First-principles data

[GGA-PBEsol] tetragonal Mg2 N4 Si1 Sn1 in I-4, No. 82, ε_biax = -3% in the (100) plane: calculated bandgap energy = 2.17 eV